Calculated properties

a free-standing (112) film of 7 cation layers cut from tetragonal (P42/nmc) HfO2 (indexed on a 3.6 × 3.6 × 5.2 Å cell, bare) was studied in one-shot HSE06 on r2SCAN+rVV10 orbitals and geometries (remark: not checked against measurements), where its energy of the parent bulk crystal relative to the bulk monoclinic (P21/c) phase equals 155.5 meV per cation.
a free-standing (111) slab of polar orthorhombic (Pca21) ZrO2 with 5 cation layers (polar along c, each face carrying 2 × 2 F in place of 2 O per 46 Å²) was studied in one-shot HSE06 on r2SCAN+rVV10 orbitals and geometries (remark: not checked against measurements), where its energy of the parent bulk crystal relative to the bulk monoclinic (P21/c) phase equals 62.4 meV per cation.